First-principles data

Formula	System	Functional	Remark	Barrier to jump into a neighbouring Ru vacancy [eV]	Excess activation energy of vacancy-mediated hopping over Ru's own (hop barrier difference less vacancy binding) [eV]
Sn at an Ru site in a-Ru$_{46}$W$_{28}$N$_{26}$	avg. over sites	r2SCAN meta-GGA	not checked against measurements; a learned potential made the glass; some hops end in hardly any well; only 1 site gave a value; sites were chosen for an easy hop of the host's atom	0.09	-1.77